Formula & Space group & Case & Functional & Remark & Oxygen-17 hyperfine interaction tensor eigenvalue closest to zero [MHz] & Oxygen-17 hyperfine interaction tensor eigenvalue with the middle absolute value [MHz] & Largest-magnitude principal value of the ¹⁷O hyperfine tensor [MHz] & Core contribution to the ¹⁷O Fermi contact term [MHz] \\
\hline
monoclinic ZrO$_{2}$ & P2$_{1}$/c & defect pair of a vacancy on the O sublattice and a substitutional Mg impurity at the Zr site, charge +1, spin 1/2, on the O site with 3 Zr at a mean 2.09 Å, about C1 symmetry, nucleus: O with 1 Mg at 2.19 Å and 2 Zr at 2.21 to 2.31 Å, with the most spin & HSE & this charge is never the stable one & 79.5 & 80.9 & -293 & 107 \\
hafnon (HfSiO$_{4}$) & - & defect pair of Si on the Hf site and Si on the Hf site, charge -1, spin 1/2, about C1 symmetry, nucleus: O with 2 Si at 1.66 to 1.67 Å and 1 Hf at 2.31 Å, 1.67 Å from the atom with the most spin & HSE & this charge is never the stable one & -31.1 & -31.6 & -50.2 & 4.23 \\
monoclinic HfO$_{2}$ & - & defect pair of a substitutional Sc impurity at the Hf site and a substitutional F impurity at the O site, charge +1, spin 1/2, on the O site with 3 Hf at a mean 2.08 Å, about C1 symmetry, nucleus: O with 1 Sc at 2.16 Å and 2 Hf at 2.17 to 2.23 Å, with the most spin & HSE & - & 77.5 & 78.1 & -287 & 103 \\
InGaZnO4 & P2/m & Rh on Ga's site, Ga and Zn ordered in rows, charge 0, spin 1, about Cs symmetry, nucleus: O with 1 Rh at 2.01 Å and 3 In at 2.21 to 2.24 Å, 2.01 Å from the atom with the most spin & HSE & - & -2.24 & 2.54 & -3.04 & 0.03 \\